Simulation summary

the (010) Cu2GeS2Se surface (Imm2, orthorhombic) (film thickness 22.4 Å) was studied in GAM (remark: doubtful: it includes the strain energy of another functional's geometry), where its surface energy equals 0.27 J/m².